| crystal | case | theory | remark | work function Φ of the adsorbate/substrate system [eV] |
|---|---|---|---|---|
| clean Ru(0001) | reacted SF6 (split into F3S (on Ru) and 3 × F (on Ru)), at a coverage of 0.99/nm² | r2SCAN on r2SCAN+rVV10 geometries | other products may be lower | 5.38 |